* amorphous phase of Ti45Si30N25, generated by melt quenching: PBEsol (remark: a learned potential made the glass) shortest N–N distance 2.40 angstrom, d_min(N–Si) 1.73 angstrom, d_min(N–Ti) 1.86 angstrom, shortest Si–Si distance 2.29 angstrom, d_min(Si–Ti) 2.36 angstrom, shortest Ti–Ti distance 2.59 angstrom
* phosphorus diffusion along the CSL heterointerface of Mo(110) and Ti-terminated TiN(111), 14:13 surface unit cells, twist angle 0.8°, in-plane strain in TiN of 0.2% and -2.7%: RPBE (remark: the same calculation in r2SCAN missed its lab check; an idealized interface) segregation energy from the energetically most favorable site in bulk molybdenum (negative if exothermic) -0.81 eV
* dipalladium silicide [P-62m, #189], Fe substituting for Pd, lowest-energy inequivalent site, rich limits bounded by the elemental phases or spontaneous vacancy formation, competing compounds not considered: r2SCAN (remark: not checked against measurements) Fe impurity formation energy in the Pd-rich limit, referenced to bulk Fe 1.21 eV, Fe impurity formation energy in the Si-rich limit, referenced to bulk Fe 0.18 eV
* transition state in the aqueous oxidation of the Si-Si bond of SiH2-Si on an edge of a ten-atom cage cut from silicon and capped with H, as on a (100) face (a cluster model of silicon) by H2O2 with HF, 3 further explicit waters, etchant at 1 mol/L, its parts already together, one-step oxidation; at this point: 2 Si-O bonds form, Si-Si breaks, O-O breaks and 4 H transfers: ωB97M-V/SMD//B3LYP-D4 Si–Si(leaving group) Wiberg bond index 0.70, IAO atomic charge at the Si centre 0.53 e, intrinsic atomic orbital (IAO) charge of the departing silicon 0.01 e, bond order (Wiberg) of the nascent Si–O bond 0.46